AuPd (P6̄m2) by HSE06 (remark: doubtful: it includes the strain energy of another functional's geometry) → heat of formation -0.09 eV atom⁻¹
Au₂In₂CuSb (R3m) by PET-OMat-S (machine-learned potential) → heat of formation -0.07 eV atom⁻¹
ordered Ge₀.₇₅Si₀.₂₅ (R3m) by SCAN+rVV10 → heat of formation 0.01 eV atom⁻¹
ZnIn₄P₄S (R3m) by r2SCAN+rVV10 → heat of formation -0.45 eV atom⁻¹
Sc4In2YN7 (R3m) by LDA (remark: doubtful: it includes the strain energy of another functional's geometry) → heat of formation -1.64 eV atom⁻¹
MgNbPt₂ (P4/mmm) by HSE06 → heat of formation -0.87 eV atom⁻¹
TiAgAl₆ (P4/mmm) by HSE06 → heat of formation -0.13 eV atom⁻¹
LaPdHgGa₂ (I4̄m2) by r2SCAN+SOC → heat of formation -0.68 eV atom⁻¹
SnPb₅S₂Te₄ (Cm) by HSE06 → heat of formation -0.44 eV atom⁻¹
CsK3Au2Bi2 (Pm) by r2SCAN+D3(BJ)-ATM (remark: doubtful: it includes the strain energy of another functional's geometry) → heat of formation -0.51 eV atom⁻¹
MgSnS₃ (Pnma) by PET-OMAD-S (machine-learned potential) → heat of formation -0.71 eV atom⁻¹
Au₂Ag₂In (C2/m) by HSE06 → heat of formation -0.13 eV atom⁻¹
Os4Al3Si (P4/mmm) by HSE06 → heat of formation -0.50 eV atom⁻¹
Sr₃SSe₂ (Immm) by r2SCAN-L → heat of formation -2.30 eV atom⁻¹
niobium oxytriiodide (C2/m) by HSE06+D3(BJ) → heat of formation -1.37 eV atom⁻¹
In₃P₂Sb (Cm) by rVV10 (remark: doubtful: it includes the strain energy of another functional's geometry) → heat of formation -0.11 eV atom⁻¹